Computed values

DFT-r2SCAN predicts that Sr2RhAl (R3m) has a formation energy of -0.47 eV per atom.

optPBE-vdW gives cubic NpAl₃ (#221) a formation energy of -0.21 eV per atom.